{"formula": "AgAuZnSiSe4", "sg": "I-4", "xc": "r²SCAN", "remark": "without LO-TO splitting", "highest phonon wavenumber at q = 0 (without LO–TO splitting) [cm-1]": 400}